Computed values

formula	symmetry	case	theory	ΔEf [eV/atom]	observed
orthorhombic F₂Mg	Pnma, orthorhombic	-	r2SCAN+rVV10	-3.81	F2Mg (P42/mnm): formation enthalpy -1124.2 kJ/mol (298 K)
cubic Nb₄O₁₃Tl₄	F4̄3m, cubic	-	DFT-r2SCAN	-2.20	-
orthorhombic Ir₂Ni	Immm, orthorhombic	-	DFT-r2SCAN	-0.01	-
Lu4ScN5	I4/m	-	DFT-r2SCAN	-2.05	-
rhombohedral Nb₂O₂₄Sr₇Ti₆	R32, rhombohedral	-	DFT-HSE06	-3.18	-
cubic AlRuTi₂	Fm3̄m, cubic	-	DFT-r2SCAN	-0.48	-
monoclinic Cu₄I₄IrNiPt₄Te₁₁	C2/m, monoclinic	-	r2SCAN+rVV10	-0.25	-
rhombohedral InLa₃O₆	R3, rhombohedral	-	DFT-r2SCAN	-3.15	-
ZrRhGe	F-43m	-	DFT-r2SCAN	-0.80	-
tetragonal NiP₄Si₅	I4̄, tetragonal	-	r2SCAN+rVV10	-0.23	-
Ba2AgInTe3	Cmce	-	r2SCAN+rVV10	-1.21	-
rhombohedral Nb₂PdS₄	R3̄m, rhombohedral	-	r2SCAN+rVV10	-1.05	-
monoclinic Sc₃Se₂Si	C2/c, monoclinic	-	DFT-r2SCAN	-1.54	-
monoclinic HfO₆Sr₂Ti	P2₁/c, monoclinic	-	DFT-HSE06	-3.35	-
hexagonal CNb	P6̄m2, hexagonal	non-spin-polarized	DFT-r2SCAN	-0.20	CNb (cubic face-centered, Fm-3m): formation enthalpy -33.7 kcal/mol
monoclinic AgInSSe	C2, monoclinic	-	r2SCAN+rVV10	-0.53	-